vdW-DF-C09 gives orthorhombic Ag4CaP2 [Cmmm, No. 65] a density of states within about 0.2 eV of the Fermi energy of 0.252 states/eV per atom.

r2SCAN+rVV10 predicts that cubic Cu6Y2B [Fm-3m, No. 225] has a density of states within about 0.2 eV of the Fermi energy of 0.661 states/eV per atom.